## ordered Hf0.5Ti0.5VO4 [P1]
PET-OMat-S (machine-learned potential) results
isotropic shear modulus μ (Hill approximation): 96.26 GPa
Hill Young's modulus EH: 246.5 GPa
highest zone-center phonon frequency of the computed cell: 756.9 cm-1
mixing energy relative to TiVO4 and HfVO4 in the Pc structure: -1.236 meV/atom
Poisson's ratio (Hill): 0.281
aggregate compressional wave velocity VP: 7.440 km s⁻¹